At the r2SCAN+rVV10 level, Y5Se2S5 (C2/m, monoclinic) shows a bulk modulus B0 of 79 GPa.
At the r²SCAN level, FeNb48Si15 (P1, triclinic) shows a bulk modulus B0 of 189 GPa.
According to r2SCAN+rVV10, SmNaTe2 (R-3m, rhombohedral) has a bulk modulus B0 of 33 GPa.
At the r2SCAN+rVV10 level, fluoborite (Mg3BO3F3) shows a bulk modulus B0 of 119 GPa.